Calculated properties

## As vacancy complexed with F near the interface of coherently strained In$_{0.5}$Ga$_{0.5}$As on InP(001), 0.8 Å into the In0.5Ga0.5As from interface 1
HSE06 results
remark: one site in one model; one charge is only metastable; its depth differs with its charge; this method missed its lab check
defect transition level (+1/0) above E$_V$ of In$_{0.5}$Ga$_{0.5}$As: -0.14 eV

## monoclinic HfO2 [P21/c], Se on O's site, charge -1, spin 1/2, on the O site with 3 Hf at a mean 2.08 Å, about C1 symmetry, nucleus: Hf with 7 O at 2.05 to 2.27 Å, 3.09 Å from the atom with the most spin
r²SCAN on HSE06 geometries results
spin-up minus spin-down electron count in the atom's Voronoi cell: 0.168 electrons

## aqueous conversion of [Co(C2H8N2)3]²⁺ (octahedral, quartet, ligand bound by 6 amine N) to [Co(C2H8N2)3]²⁺ (octahedral, doublet, ligand bound by 6 amine N), ligand, in any protonation state: ethylenediamine
ωB97M-V/SMD//B3LYP-D4 with 12 explicit outer waters and a learned potential's vibrations results
remark: not checked against measurements; unsure by about 10 kJ/mol
standard Gibbs energy change (ΔG°, 25 °C): 11.0 kJ mol⁻¹

## In-Ga-Zn oxide (amorphous, 4:1:1 metal atomic ratio), O atom (bonded to 4 In at 2.15 to 2.28 Å), defect-free, quenched sample 7
r²SCAN with semicore states results
remark: such values missed their lab check; a learned potential made the glass
NQCC C_Q for ¹⁷O: -2.65 MHz

## SiH$_3$Cl* on acac-precovered CoSi(100) (mixed Co–Si termination, 2.6 acac ligands/nm²), 1.56 nm² cell, acac: acetylacetonate
optB88-vdW//rev-vdW-DF2 results
remark: the same calculation in rev-vdW-DF2 missed its lab check on clean surfaces
chemisorption or physisorption energy (negative if bound): -0.57 eV

## C [Fd-3m], Ca on C's site, neutral, 1e20 defects/cm³
HSE06 (partly with r²SCAN force constants) + T-matrix and Boltzmann transport results
remark: the same calculation in r2SCAN missed its lab check; rough, as its electronic state depends on the k-points
phonon thermal conductivity at 300 K with mean free paths limited to 20 nm by boundary scattering: 59.6 W/(m K)
phonon thermal conductivity at 300 K with mean free paths limited to 100 nm by boundary scattering: 146 W/(m K)
phonon thermal conductivity at 300 K with mean free paths limited to 1000 nm by boundary scattering: 257 W/(m K)

## initially bare Au(100), after adsorbing 5.9 H per nm², removal of one surface atom as AuH(g), 1.34 nm² cell
RPBE//r²SCAN+rVV10 results
remark: not checked against measurements; an upper bound
ΔE$_{rem}$ (minimum over sites found, any ligands supplied by the surface): 1.61 eV

## wurtzite AlN [#186], Co$_{Al}$ defect, charge -1, spin 3/2, about C3v symmetry, nucleus: Al with 4 N at 1.89 Å, 4.99 Å from the atom with the most spin
HSE06 results
remark: the isotropic part lacks core polarization
²⁷Al isotropic hyperfine coupling constant: 1.03 MHz
b(²⁷Al) = (A$_∥$ − A$_{iso}$)/2: 0.25 MHz

## product complex of the gas-phase protolysis Sc(MeCp)3 + HI → Sc(MeCp)2I + MeCpH, singlet; MeCpH: 1-methylcyclopentadiene
r²SCAN-D4//ωB97X-D3(BJ) results
remark: not checked against measurements
enthalpy change from the free reactants at 298 K: -143.4 kJ mol⁻¹

## interstitial hydrogen in amorphous indium silicon oxide (In:Si = 5:1), 155-atom sample no. 4
r²SCAN + transition-state theory results
remark: a learned potential made the glass; not checked against measurements
D$_H$/D$_D$ at 100 °C: 2.0
D$_H$/D$_D$ at 200 °C: 1.8
D$_H$/D$_D$ at 300 °C: 1.7
D$_H$/D$_D$ at 400 °C: 1.6

## the gas-phase protolysis RhH(CO)4 + PH3 → Rh(PH2)(CO)4 + H2
r²SCAN-D4//ωB97X-D3(BJ) results
remark: the same calculation in ωB97M-V missed its lab check on transition metals' reaction enthalpies
molar reaction enthalpy Δ$_r$H at T = 298 K: -1.2 kJ mol⁻¹

## α-quartz SiO$_2$(0001), fully dehydroxylated, Si–O–Si bridged, etch step (*O)3SiF + HF(g) + H2O(g) → (*O)2SiF2 + *OH + H2O(g) (HF breaking the Si-O back bond, with H2O as the proton's relay; once the site has reacted with 1 HF), 1.44 nm² cell
transition-state theory on rev-vdW-DF2//r²SCAN+rVV10 results
remark: r2SCAN+rVV10 missed its lab check on barriers; the products lie above the transition state
log10 of the rate constant in s⁻¹ for reaction from the adsorbed state at 25 °C: 1.3
log10 of the rate constant in s⁻¹ for reaction from the adsorbed state at 250 °C: 5.5
log10 of the rate constant in s⁻¹ for reaction from the adsorbed state at 600 °C: 7.7

## Ga vacancy with added 2 H near the interface of SiO2 on the polar faces of GaN, 3.3 Å into the GaN from interface 1, the Ga face, (0001), of GaN against SiO2
r2SCAN results
remark: one site in one model; not checked against measurements
binding energy of 2 H relative to free atoms (positive = bound), in charge state 0 before and after: 9.38 eV
binding energy of 2 H relative to free atoms (positive = bound), in charge state -1 before and after: 9.54 eV
binding energy of 2 H atoms with respect to free atoms, positive for bound, Fermi level at the middle of the GaN band gap: 9.53 eV
binding energy relative to 2 free H atoms (positive if bound), Fermi level at the CBM of GaN: 7.66 eV

## non-polar orthorhombic (Pbcn) Hf0.5Zr0.5O2 with La on 6.25% of the cation sites and H on 3.12% of the anion sites, stress-free, one quasi-random Hf15Zr15La2O62H2 cell
r²SCAN+rVV10 results
ECN(O): 2.8
average bond distance of O to its bonded neighbors: 2.093 Å
ECN(H): 2.8
average bond distance of H to its bonded neighbors: 2.125 Å

## pristine GaN(10-10), surface N atom (bonded to 3 Ga, and to O of the adsorbate; 0.1 Å below the adsorbate-free surface's top heavy atom) beside reacted RuO4 (split into O3Ru (on Ga and N) and O (on Ga)), coverage 1.01 per nm²
r²SCAN ΔSCF on r²SCAN+rVV10 geometries results
remark: its lab check passed, but had no case like this; other products may be lower
N 1s initial-state shift vs. the substrate line: 1.74 eV

## AlH2Cp adsorbed on Al/Cu-terminated θ-CuAl2(101)
optB88-vdW//rev-vdW-DF2 results
remark: the same calculation in rev-vdW-DF2 missed its lab check on binding energies
adsorption Gibbs free energy ΔG$_{ads}$(T, p) at T = 200 °C and p = 10 Pa, harmonic approximation: -0.21 eV
adsorption Gibbs free energy ΔG$_{ads}$(T, p) at T = 300 °C and p = 10 Pa, harmonic approximation: 0.05 eV
adsorption Gibbs free energy ΔG$_{ads}$(T, p) at T = 400 °C and p = 10 Pa, harmonic approximation: 0.32 eV